Simulation summary

We ran DFT (r2SCAN) on dissolved Au in Ti2N (space group P42/mnm) (rich limits set by the pure elements or spontaneous vacancies, ignoring other compounds) (remark: not checked against measurements) and found that its equilibrium activation energy for diffusion by the interstitial mechanism, relative to its most stable site (Ti-rich limit) is 1.62 eV and its equilibrium activation energy for diffusion by the interstitial mechanism, relative to its most stable site (N-rich limit) is 3.57 eV. We ran DFT (r2SCAN) on the complex formed by Si-site Ge and N-site C in beta-N4Si3 (charge -1, on the N site with 3 Si at 1.73 to 1.74 Å, atom: Ge with 1 C at 1.80 Å and 3 N at 1.85 Å, part of the defect) and found that its net Bader charge on Ge in the ground state is 2.01 e. When a substitutional B impurity at a lattice site 4.7 Å beneath the (111) surface of Al (relaxed B position: off-site) is calculated with rev-vdW-DF2, the height h of B above the top atoms of the bare surface is -3.65 Å, the displacement Δr of B from its nominal lattice site is 1.89 Å, the distance between B and the closest Al atom is 2.12 Å, the net charge on boron (Bader partitioning) is -2.86 e and the maximal displacement magnitude among host atoms is 0.16 Å. We ran one-shot HSE06 on r²SCAN+rVV10 orbitals and geometries on an unsupported 7-cation-layer slab model of the rutile (P42/mnm) TiO2 (101) surface (clean slab) (remark: not checked against measurements; one-shot gaps come out too wide in this compound; the k-mesh can miss a band edge) and found that its electron affinity from the bulk CBM, averaged over both surfaces is 3.76 eV.